Computed values

When a substitutional lead impurity at the tin site (site 1 of 2) in Sn3In5 (P4/mmm, #123) (8.33% Pb doping) is calculated with r²SCAN (remark: doubtful), the near-Fermi-level density of states (DOS, window half-width ≈ 0.4 eV) is 0.444 states/eV per atom.
We ran GGA-PBEsol on PbMo3 (Pm-3n, #223) and found that its mean atomic volume is 16.7 Å^3/atom.
When Pd6LaSi4 (P-6m2, #187) is calculated with r²SCAN, the a-axis lattice constant is 7.077 Å and the unit cell dimension c is 3.997 Å.
When a substitutional zinc impurity at the cobalt site in Pd9CoFe2 (P4/mmm, #123) (substituted fraction x = 1/4) is calculated with r²SCAN, the energy of substitution is -1.52 eV.